Computed values

hexagonal cesium molybdenum sulfide (CsMo₃S₃) (P6₃/m), (0001) surface plane, 8.8 Å thick | PBEsol | E_vac − E_CBM: 4.03 eV
tetragonal CuScOS(101) surface (P4/nmm), 13.2 Å thick | r2SCAN (remark: doubtful: the cells may differ in a second way, such as a distortion that only some of them made, so their differences needn't come from the stated change) | E_vac − E_CBM: 3.12 eV
monoclinic ordered HgS₀.₆Se₀.₄(100) surface (C2), 9.5 Å thick | r2SCAN | E_vac − E_CBM: 4.64 eV
HgTeCl (P-1), sheet, 3 layers | HSE06+D3 | E_vac − E_CBM: 4.24 eV
monoclinic CdPb₂O₂Cl₂ (C2/m), free-standing 2D crystal, number of layers: 1 | r2SCAN+rVV10 | E_vac − E_CBM: 2.60 eV
trigonal RhPCl₂ (P3m1), free-standing 2D crystal, number of layers: 1 | r2SCAN+D3(BJ) (remark: doubtful) | E_vac − E_CBM: 5.10 eV
orthorhombic ordered Si₀.₅Ge₀.₅(100) surface (Pmma), H-terminated 7.8 Å slab | SCAN+rVV10 | E_vac − E_CBM: 3.39 eV
rhombohedral potassium bismuth telluride (KBiTe₂) (R3̄m), (112̄0) surface plane, 6.8 Å thick | HSE06 | E_vac − E_CBM: 3.48 eV
tetragonal mercury zinc telluride (Hg₂ZnTe₃) (I4̄m2), (100) surface plane, 11.2 Å thick | PBEsol | E_vac − E_CBM: 4.23 eV
monoclinic vanadium cadmium bromide (V₂CdBr₆) (C2/m), free-standing 2D crystal, number of layers: 2 | rVV10 (remark: not the ground state) | E_vac − E_CBM: 4.02 eV
magnesium cadmium mercury telluride (MgCd₂HgTe₄), (112̄0) surface slab, film thickness ~9 Å | HSE06 | E_vac − E_CBM: 3.64 eV
tetragonal Sn₂Pb₃S₄Se(100) surface (I4mm), 6.2 Å thick | r2SCAN (remark: doubtful: the cells may differ in a second way, such as a distortion that only some of them made, so their differences needn't come from the stated change) | E_vac − E_CBM: 3.86 eV
Pb3SnSe4 (I4/mmm), (100) surface, 12.1 Å film | PBEsol | E_vac − E_CBM: 3.58 eV
trigonal lutetium silver telluride (LuAgTe₂) (P3̄m1), (101̄0) surface plane, 11.1 Å thick | r2SCAN | E_vac − E_CBM: 4.20 eV
orthorhombic lutetium thallium fluoride (Lu₂TlF₇) (Cmmm), (100) surface plane, 13.7 Å thick | r2SCAN | E_vac − E_CBM: 2.32 eV
monoclinic MoW₃S₇Se (Pm), free-standing 2D crystal, number of layers: 1 | r2SCAN+rVV10 (remark: doubtful) | E_vac − E_CBM: 3.96 eV
orthorhombic ordered CdSe₀.₅Te₀.₅(100) surface (Pmn2₁), 8.9 Å thick | LDA | E_vac − E_CBM: 4.44 eV
tetragonal Ga₂InAs₂Sb(100) surface (I4̄m2), 4.2 Å thick | optPBE-vdW | E_vac − E_CBM: 4.19 eV
FeAsTe (P21/c), (010) surface, 6.0 Å film | v2-sregTM | E_vac − E_CBM: 4.93 eV
orthorhombic Cu₂SiSeTe₂(100) surface (Cmc2₁), 12.2 Å thick | HSE06 | E_vac − E_CBM: 3.74 eV
trigonal VPbAsO₆(112̄0) surface (P312), 10.0 Å thick | PBEsol | E_vac − E_CBM: 5.41 eV
δ-lithium aluminate(110) surface, 6.9 Å thick | LAK | E_vac − E_CBM: 1.85 eV
Pb3SeTe2 (Pmmn), (100) surface, 8.9 Å film | HSE03 | E_vac − E_CBM: 3.67 eV
CaSn2Te3, (001) film, about 13 Å thick ({110} on the underlying cubic axes) | r2SCAN | E_vac − E_CBM: 4.53 eV
rhombohedral Al₃InP₂Sb₂(112̄0) surface (R3m), 4.2 Å thick | vdW-DF2 | E_vac − E_CBM: 3.90 eV
monoclinic ordered Mg₀.₅Hg₀.₅S(010) surface (Cm), 6.2 Å thick | SCAN+rVV10 | E_vac − E_CBM: 4.00 eV
monoclinic CdSr₂TeO₆(010) surface (C2/m), 5.7 Å thick | PBEsol | E_vac − E_CBM: 4.54 eV
orthorhombic ordered GaSe₀.₇₅S₀.₂₅ (Pmc2₁), free-standing 2D crystal, number of layers: 2 | HSE06+D3 (remark: doubtful) | E_vac − E_CBM: 3.63 eV
orthorhombic calcium magnesium oxide (Ca₂MgO₃) (Immm), (001) surface plane, 9.8 Å thick | LDA | E_vac − E_CBM: 1.57 eV
Cu2ZnSiSSe3 (Cm), (010) surface, 15.4 Å film | HSEsol | E_vac − E_CBM: 4.01 eV
trigonal RhBaTeO₆(112̄0) surface (P312), 10.5 Å thick | PBEsol | E_vac − E_CBM: 4.93 eV
trigonal ZrP₂O₆F₂ (P3̄m1), free-standing 2D crystal, number of layers: 1 | rVV10 | E_vac − E_CBM: 3.88 eV